a shorted capacitor of polar (Pca21) Hf0.5Zr0.5O2 (111) between Ru(0001) electrodes (6 cation planes thick, ordered alloy, hcp Ru strained to fit the film, abrupt single-domain model, polarization counted from cubic fluorite, with La in place of all the outermost cations and 1/2 O removed for each outermost cation at its top interface, at the bottom electrode) was studied in PBEsol with a finer k-mesh on r2SCAN+rVV10 geometries (remark: the same calculation in r2SCAN+rVV10 missed its lab check; includes any change in the interface's bonding), where its change in electron barrier height on polarisation reversal (pointing away from the electrode minus towards it) equals -0.18 eV.
Within RPBE on r2SCAN+rVV10 geometries, a shorted capacitor of wurtzite AlN (0001) between Mo(111) electrodes (8 cation planes thick, bcc Mo strained to fit the film, abrupt single-domain model) (remark: the same calculation in r2SCAN+rVV10 missed its lab check; an electrode reconstructed; includes any change in the interface's bonding) is found to have a change in electron barrier height on polarisation reversal (pointing away from the electrode minus towards it) of 0.01 eV.
Within spin-polarized r2SCAN+rVV10 on geometries relaxed without spin, a zero-bias junction of FE Hf₀.₅Zr₀.₅O₂(001) (Pca2_1) with Ti-terminated TiN(111) on both sides (8 cation planes thick, ordered alloy, rock-salt TiN strained to fit the film, abrupt single-domain model, polarization counted from cubic fluorite, with 1/2 O removed for each outermost cation at its top interface, at the bottom electrode) (remark: the same calculation in r2SCAN+rVV10 missed its lab check; includes any change in the interface's bonding) is found to have a change in electron barrier height on polarisation reversal (pointing away from the electrode minus towards it) of 0.30 eV.
Within r2SCAN+rVV10, the short-circuited Mo(110)/Pca2_1-Hf₀.₅Zr₀.₅O₂(001)/Mo(110) heterostructure (8 cation planes thick, ordered alloy, bcc Mo strained to fit the film, abrupt single-domain model, polarization counted from cubic fluorite, with Nb in place of all the outermost cations and 1/2 O added for each outermost cation at its top interface, at the top electrode) (remark: this method missed its lab check; includes any change in the interface's bonding) is found to have a change in electron barrier height on polarisation reversal (pointing away from the electrode minus towards it) of 0.43 eV, a thick-film-scaled ΔΦB for electrons (P away from electrode − P toward electrode) of 0.46 eV and an effective screening length of 0.038 Å.